| Compound | Space group | Case | Method | Remark | Result | measured |
|---|---|---|---|---|---|---|
| Ag5Bi | R32 | - | GGA-PBE | - | formation energy from the elements 0.1 eV per atom | - |
| monoclinic NaNiO2(100) | - | 5.0 Å slab | GGA-PBEsol | - | electron affinity 6.2 eV | - |
| cubic CdTe(110) | F-43m | 9.3 Å slab | PET-OMAD-S (machine-learned potential) | - | surface energy 0.3 J/m^2 | - |
| trigonal MgCd2Zn3O6 | P31m | - | GGA-PBE | - | electron effective mass 0.14 m_e | - |
| orthorhombic ordered Ga0.5Al0.5N | C222 | Pb_Al center, biaxial ε∥ = -0.5% in (110) ({100} in cubic indices), 1/8 substitution | GGA-PBE | - | unit cell dimension a 4.458 angstrom; cell length b 4.632 angstrom; unit-cell parameter c 4.440 angstrom; average distance from the dopant site to its 4 nearest neighbors 2.254 angstrom; lattice volume change on a per-atom basis 2.866 % | - |
| hexagonal ordered In0.5Ga0.5Se | P6_3mc | Br_Se center (next to 3 Ga), -1.5% equibiaxial strain parallel to (0001), Br doping level 6.25% | DFT-LDA | doubtful | total spin moment per cell 0.000 μB; maximum local spin moment 0.000 μB | - |
| orthorhombic TiO2(001) | Pnma | 9.0 Å slab | Buckingham (force field) | - | surface energy 0.7 J/m^2 | TiO2 (rutile, P42/mnm): mean surface energy 2.2 J/m² (anhydrous surface) |
| fluorite-type LuH2(111) | - | 14.5 Å slab | revPBE+D3(BJ) | - | workfunction 2.8 eV | - |
| tetragonal Ba2LaCu2TaO8 | P4/mmm | neutral V_Ba center, cell size N_atoms = 28 | r2SCAN meta-GGA | - | DOS near EF (about ±0.4 eV) 0.339 states/eV per atom | - |
| CsRbH2 | R-3m | (11-20) surface, 8.6 Å film | GGA-PBEsol | - | electron affinity 0.9 eV | - |
| orthorhombic ordered Al0.5Ga0.5P0.5As0.5 | Pmc2_1 | - | GGA-PBEsol | - | formation energy from the elements -0.4 eV per atom | - |
| trigonal Ga2AlAsSb2(11-20) | P3m1 | 4.3 Å slab | PET-OMat-S (machine-learned potential) | - | surface energy 0.4 J/m^2 | - |
| cubic SrSi2 | - | Ge_Si center, 12.5% Ge-doped | r2SCAN meta-GGA | - | unit cell dimension a 6.566 angstrom; average distance from the dopant site to its 3 nearest neighbors 2.464 angstrom; lattice volume change on a per-atom basis 1.224 % | - |
| trigonal ordered MoSSe0.75Te0.25 | P3m1 | Bi_Mo center (site 1 of 4), sublattice concentration 1/12 | PET-OMat-S+D3(BJ) (machine-learned potential) | - | substitution energy 4.2 eV | - |
| rhombohedral Ge6Si6SeN15 | R3 | - | HSE06 hybrid DFT | - | computed maximum gap around the Fermi energy 2.590 eV; computed energy gap between occupied and unoccupied states 0.000 eV | - |
| ScHf2C3 | P-3m1 | (10-10) surface, 11.3 Å film | GGA-PBEsol | - | mean NN distance 2.198 angstrom; geometric slab thickness excluding atomic radii 10.00 angstrom; shortest interatomic contact 2.104 angstrom | - |
| trigonal ordered W0.5Mo0.5S1.5Se0.5 | P3m1 | Ta_W center (site 1 of 2), sublattice concentration 1/6 | PBE+D3(BJ) | doubtful | total spin moment per cell 0.181 μB; maximum local spin moment 0.033 μB | - |
| monoclinic ordered SnS0.5Se1.5 | Pm | isolated sheet, 2 monolayers | r²SCAN+rVV10 | - | hole effective mass (harmonic mean over directions) 0.400 m_e | - |
| cubic PdSe2(001) | - | 12.5 Å slab | GGA-PBE | - | surface energy 0.2 J/m^2 | - |
| trigonal ordered AlTe0.5Se0.25S0.25 | P3m1 | neutral V_Al center (site 1 of 4), pure-element reservoirs, 32-atom supercell | r²SCAN+D3(BJ) | doubtful: it includes the strain energy of another functional's geometry | formation enthalpy 1.9 eV | - |
| orthorhombic TaWMo | Amm2 | - | r2SCAN meta-GGA | - | computed VBM–CBM gap 0.0 eV | - |
| InGa5Te5Se | Cm | - | HSE06@PBE | - | computed VBM–CBM gap 1.0 eV | - |
| cubic Pt7Au | Fm-3m | neutral Au_Pt center (next to 12 Pt), in the gold-rich limit, using a cell of 32 atoms | GGA-PBEsol | - | formation enthalpy 0.3 eV | - |
| Ca2Sn | Pnma | (001) surface, 9.6 Å film | optB88-vdW | - | workfunction 3.2 eV | - |